Simulation summary

PBE+D3(BJ) gives orthorhombic SbSeBr (space group Pnma) (on the lattice of SbSBr) (remark: without LO-TO splitting) a highest zone-center phonon of 216 cm-1.

MACE-MPA-0 (machine-learned potential) predicts that orthorhombic In₅BN₆ (space group Pmm2) (remark: without LO-TO splitting) has a highest zone-center phonon of 936 cm-1.